Crystal & Symmetry & System & Functional & Result \\
\hline
Ti2N & P42/mnm & Fe hopping between interstitial positions & r2SCAN & magnetic moment of Fe in the lowest-energy state 0.55 μB; defect-induced volume change upon relaxation, lowest-energy state 9.4 Å3; shortest Fe-Ti distance in the lowest-energy state 2.07 Å; shortest Fe-N distance in the lowest-energy state 2.22 Å \\
Re & P63/mmc & Fe migration by the vacancy mechanism, on Re's site, paired with a vacancy of Re & optB86b-vdW on r2SCAN geometries & magnetic moment of Fe at the transition state 0.45 μB \\
TaC & Fm-3m & Fe migration by the vacancy mechanism, on Ta's site, paired with a vacancy of Ta & optB86b-vdW on r2SCAN geometries & magnetic moment of Fe in the lowest-energy state 2.22 μB \\